Computed values

α-cristobalite SiO2(101) surface with 4.9 single silanol groups per nm², O atom (in Cl3HMoO2; bonded to H, O and Mo; donating an H bond to O) of the adsorbed product of the step O-MoCl4* + H2O2 → O-MoCl3(OOH)* + HCl (earlier: MoCl5 binds at O-H and loses Cl as HCl), surface coverage 0.61 nm⁻²; HSE06 ΔSCF on r2SCAN+rVV10 geometries (remark: its lab check passed, but had no case like this; the product may have lower forms; less sure, as electrons probably drifted into a level that the hole pulls down); O 1s core ionization energy (relative to the vacuum level of the surface with no adsorbate, calibrated using one experimental peak) 540.34 eV; binding energy offset of the oxygen 1s photoemission peak from the substrate's own peak 2.39 eV
hydroxyl-covered m-HfO2(-111) with terminal OH at 2.3/nm², bridging OH at 2.3/nm² and H2O at 2.3/nm², surface O atom (bonded to H and Hf, and to Mo of the adsorbate; accepting an H bond from O; level with the adsorbate-free surface's top heavy atom) beside intact adsorbed MoO2Cl2, surface coverage 0.76 nm⁻²; PBEsol ΔSCF on r2SCAN+rVV10 geometries (remark: its lab check passed, but had no case like this; a bond of the surface opens); O 1s core ionization energy (relative to the vacuum level of the surface with no adsorbate, calibrated using one experimental peak) 536.50 eV; binding energy offset of the oxygen 1s photoemission peak from the substrate's own peak 1.62 eV
hydroxylated wurtzite ZnO(0001), with 5.6 bridging OH per nm², surface O atom (bonded to H and Zn, and to Ga of the adsorbate; 0.6 Å above the adsorbate-free surface's top heavy atom) beside the adsorbed product of the step O-Ga(NMe2)2* + H2O → O-Ga(NMe2)(OH)* + HNMe2 (earlier: Ga(NMe2)3 monomer binds at O-H and loses NMe2 as HNMe2), coverage 0.92 per nm²; HSE06 ΔSCF on r2SCAN+rVV10 geometries (remark: its lab check passed, but had no case like this; the slab has an unscreened polarization field; the slab's own field lowers the top's lines by roughly 0.2 eV against the substrate's; the product may have lower forms); O 1s core ionization energy (relative to the vacuum level of the surface with no adsorbate, calibrated using one experimental peak) 535.09 eV; binding energy offset of the oxygen 1s photoemission peak from the substrate's own peak 1.98 eV